DFT results

formula  functional  energy from the start [eV]
Si: the Si(001) surface with 3 Ge added, structure 44a901  Ours   (PBEsol)  -0.27